Compound & Space group & System & Functional & Remark & Result \\
\hline
CdZn3S3Se & Cm & (010) surface, 3.9 Å film & DFT (r2SCAN) & - & CBM depth below vacuum 3.2 eV \\
monoclinic Br1 Cu1 I2 & P2₁/m, #11 & - & DFT-LDA & - & ΔH_f -0.7 eV/atom \\
orthorhombic Al2 In1 N1 P2 (100) & Imm2, #44 & film 3.8 angstroms in thickness & HSE12s & - & computed direct band gap 3.499 eV \\
monoclinic Ga2 In4 Se3 Te3 & Cm, #8 & freestanding sheet, 1L & SOGGA & doubtful: it includes the strain energy of another functional's geometry & ΔH_f -0.3 eV/atom \\
Mg2Hf2Pt3 & R-3m & Ta substituting for Hf, 1 in 8 & DFT (PBEsol) & - & density of electronic states g(E) within roughly 0.4 eV on either side of the Fermi level 0.490 states/eV per atom \\
rhombohedral Cd1 S3 Se3 Zn5 & R3, #146 & V_{S} (q = 0) center (site 2 of 3), calculated in a cell of 24 atoms & ωB97X & - & computed maximum gap around the Fermi energy 6.780 eV; computed electronic gap between occupied and empty levels 6.780 eV \\
hexagonal Ca2 Ge3 Pt1 & P6/mmm, #191 & La_{Ca} center (next to 8 Ge and 4 Pt), 1-in-8 replacement & hybrid DFT (HSE06) & - & density of electronic states g(E) within roughly 0.4 eV on either side of the Fermi level 0.226 states/eV per atom \\
tetragonal Ba4 O6 Rh1 & I4/mmm, #139 & - & PBEsol+DMFT & - & largest long-lived d-shell local moment in the paramagnetic state 0.397 μ_B; largest instantaneous d-shell magnetic moment 1.361 μ_B \\